Simulation summary

1. LuAlO3 (P63/mmc): HSE06 hybrid DFT E_form -3.36 eV/atom
2. GaRh2Li (No. 225): DFT (PBE) mean atomic volume 13.2 Å³/atom
3. CuK2As (No. 63): r2SCAN meta-GGA density 3.24 g/cm³, energy above the convex hull of competing phases -25 meV atom⁻¹, cohesive energy of the solid 2.57 eV/atom
4. W3Ba2Na2O12 (No. 1): r2SCAN meta-GGA E_form -2.59 eV/atom
5. ScRbSe2 (No. 166): r2SCAN+rVV10 mean atomic volume 27.2 Å³/atom
6. LuOCl (No. 59): r2SCAN+rVV10 E_form -3.38 eV/atom [expt.: LuOCl (phase not stated): formation enthalpy = -227 kcal/mol (298 K)]
7. Mn2MgAs2 (No. 164): r2SCAN+rVV10 magnetization M 0.00 μ_B/atom
8. FeLiPO4 (No. 63): r2SCAN+U average voltage for complete lithium deintercalation 3.30 V
9. CrRu (Cmcm): r2SCAN meta-GGA rigidity modulus 93 GPa, Young's modulus 240 GPa
10. Al2Fe3B3O12 (No. 230): r2SCAN+U magnetization M 0.00 μ_B/atom
11. BiK2Cs (No. 225): HSE06 with spin-orbit coupling ΔEg (smallest vertical gap minus band gap, HSE06 with SOC) 0.00 eV, HSE06 energy gap without minus with spin-orbit interaction 0.50 eV
12. HfScLaBaO6 (No. 146), temperature: 2400: PET-MAD, by heating in classical dynamics onset temperature of the first change in average crystal symmetry in MD heating runs using a universal machine-learning potential 525 K
13. Cs2ZrSe3 (Cmcm): r2SCAN meta-GGA rigidity modulus 9 GPa, Young's modulus 24 GPa
14. CuNaO2 (No. 12): r2SCANh calculated smallest direct band-gap energy Eg,dir 2.44 eV, density 4.38 g/cm³, energy above the convex hull of competing phases -76 meV atom⁻¹
15. ScLi3P2 (No. 164): r2SCAN meta-GGA density 2.42 g/cm³, energy above the convex hull of competing phases 29 meV atom⁻¹, cohesive energy of the solid 3.66 eV/atom
16. CrBe4O5 (No. 131): PBE+U mean atomic volume 7.9 Å³/atom
17. RuMnBaAs2 (No. 129): r2SCAN meta-GGA magnetization M 0.00 μ_B/atom
18. CsCl2 (P42/nmc): r2SCAN meta-GGA magnetization M 0.00 μ_B/atom
19. Mo4H3 (No. 156): r2SCAN meta-GGA mean atomic volume 9.7 Å³/atom
20. SnKCsI6 (No. 8): HSE06 hybrid DFT calculated band gap 1.15 eV
21. Al8Ba3 (No. 71): r2SCAN meta-GGA mean atomic volume 27.7 Å³/atom
22. CoMo2B2 (No. 71): r2SCAN meta-GGA magnetization M 0.00 μ_B/atom
23. FeSeS (No. 29): r2SCAN meta-GGA E_form -0.37 eV/atom
24. Zr3YSi4 (No. 51), compare: mixture: DFT (PBE) equilibrium volume V0 (GGA-PBE) 18.61 Å³/atom, GGA-PBE formation energy E_form -0.894 eV/atom
25. TiRb2F6 (No. 164): r2SCAN meta-GGA rigidity modulus 16 GPa, Young's modulus 40 GPa
26. hexagonal CdS: r2SCAN meta-GGA clamped-ion permittivity ε∞ computed with the r2SCAN functional 5.38 [expt.: electronic permittivity = 5.4 (wurtzite)]
27. Pd2ClF3 (No. 31): r2SCANh E_form -1.27 eV/atom
28. NiMn2F6 (P2/m): r2SCAN+U E_form -2.70 eV/atom
29. ScTlF4 (No. 127): r2SCAN+rVV10 magnetization M 0.00 μ_B/atom
30. CsOsF6 (F-43m): r2SCAN meta-GGA mean atomic volume 23.9 Å³/atom
31. PdMg2O4 (No. 74): r2SCAN meta-GGA density 4.77 g/cm³, cohesive energy of the solid 4.63 eV/atom
32. Ni3W2Si (No. 166): r2SCAN meta-GGA calculated band gap 0.00 eV